Calculated properties

monoclinic CoTi2Se4 (C2/m), j: 0.5, double counting: fixed, bands: r2scan, kelvin: 600 | r²SCAN+DMFT at 600 K with J = 0.5 eV and a fixed double counting, paramagnetic | DMFT spectral gap in the paramagnetic state 0.0 eV | maximum persistent local magnetic moment along one axis in the paramagnetic state (DMFT) 0.74 Bohr magnetons | maximum DMFT instantaneous local moment √⟨m_z²⟩ 1.51 Bohr magnetons
tetragonal MnAlSi (P4/nmm), double counting: fixed, bands: r2scan, kelvin: 600 | r²SCAN+DMFT at 600 K with a fixed double counting, paramagnetic | DMFT spectral gap in the paramagnetic state 0.0 eV | maximum persistent local magnetic moment along one axis in the paramagnetic state (DMFT) 1.54 Bohr magnetons | maximum DMFT instantaneous local moment √⟨m_z²⟩ 2.32 Bohr magnetons
trigonal Ni3Mo8N12 (P-31m), double counting: fixed, bands: r2scan, kelvin: 600 | r²SCAN+DMFT at 600 K with a fixed double counting, paramagnetic | DMFT spectral gap in the paramagnetic state 0.0 eV
orthorhombic Co7Pt2B (Cmcm), double counting: fixed, bands: pbesol, kelvin: 600 | PBEsol+DMFT at 600 K with a fixed double counting, paramagnetic | DMFT spectral gap in the paramagnetic state 0.0 eV | correlation-induced mass enhancement calculated with DMFT 2.79 | coefficient of the T-linear electronic heat capacity per formula unit in DMFT 220.7 mJ/(mol K²) | maximum persistent local magnetic moment along one axis in the paramagnetic state (DMFT) 1.11 Bohr magnetons | maximum DMFT instantaneous local moment √⟨m_z²⟩ 1.72 Bohr magnetons
trigonal Zr2TaFe6 (P-3m1), double counting: fixed, bands: r2scan, kelvin: 600 | r²SCAN+DMFT at 600 K with a fixed double counting, paramagnetic | DMFT spectral gap in the paramagnetic state 0.0 eV | maximum persistent local magnetic moment along one axis in the paramagnetic state (DMFT) 0.63 Bohr magnetons | maximum DMFT instantaneous local moment √⟨m_z²⟩ 1.89 Bohr magnetons
monoclinic Co5Ge (P21/m), double counting: fixed, bands: r2scan, kelvin: 600 | r²SCAN+DMFT at 600 K with a fixed double counting, paramagnetic | DMFT spectral gap in the paramagnetic state 0.0 eV | maximum persistent local magnetic moment along one axis in the paramagnetic state (DMFT) 0.69 Bohr magnetons | maximum DMFT instantaneous local moment √⟨m_z²⟩ 1.55 Bohr magnetons
ScHf4CoPd14 (P4/m), double counting: fixed, bands: pbesol, kelvin: 600 | PBEsol+DMFT at 600 K with a fixed double counting, paramagnetic | DMFT spectral gap in the paramagnetic state 0.0 eV | correlation-induced mass enhancement calculated with DMFT 1.60 | coefficient of the T-linear electronic heat capacity per formula unit in DMFT 29.4 mJ/(mol K²) | maximum persistent local magnetic moment along one axis in the paramagnetic state (DMFT) 0.64 Bohr magnetons | maximum DMFT instantaneous local moment √⟨m_z²⟩ 1.44 Bohr magnetons
orthorhombic Mo3CrRh11Pt (Amm2) | r²SCAN+DMFT at 600 K with a fixed double counting, paramagnetic | DMFT spectral gap in the paramagnetic state 0.0 eV | correlation-induced mass enhancement calculated with DMFT 1.42 | DMFT local moment μ_loc (instantaneous) 2.56 Bohr magnetons | long-lived local magnetic moment (DMFT) 1.42 Bohr magnetons